Formula  Method  Mean segregation energy ΔE_seg per point defect [eV]  GB energy [J/m²]  Excess volume [Å]
(10-12) boundary between ruthenium grains with interstitial carbon impurities in cavities 1 and 3  PET-MAD (a learned potential)  -0.408  -0.0232  0.758